DFT results

## C18H16Cl2N4O2S2 (P-1)
r²SCAN+rVV10 results
electrons per atom (filled shells, C 2p): 2.6
band centre from the valence band top (filled shells, C 2p): -5.44 eV
electrons per atom (filled shells, H 1s): 0.6
band centre from the valence band top (filled shells, H 1s): -6.37 eV
electrons per atom (filled shells, O 2p): 4.6
band centre from the valence band top (filled shells, O 2p): -3.70 eV

## Sc2MnIr3Si4 (P-4m2)
r2SCAN results
electrons per atom (filled shells, Si 3p): 2.9
band centre from the Fermi level (filled shells, Si 3p): -4.23 eV